HSE06 predicts that a pair made of carbon substituting for oxygen and yttrium substituting for zirconium in HfZrO₄ (Pc) (polar orthorhombic phase, Hf and Zr in alternate (001) planes, charge 0, spin 1/2, on the O site with 2 Hf and 1 Zr at a mean 2.11 Å, about C1 symmetry, nucleus: Hf with 6 O at 2.09 to 2.38 Å and 1 C at 2.21 Å, 2.21 Å from the atom with the most spin) (remark: this charge is never the stable one; the isotropic part lacks core polarization) has a hafnium-177 hyperfine interaction tensor eigenvalue closest to zero of 65.7 MHz, a hafnium-177 hyperfine interaction tensor eigenvalue with the middle absolute value of 66.8 MHz and a ¹⁷⁷Hf principal hyperfine coupling constant (largest in magnitude) of 97.0 MHz.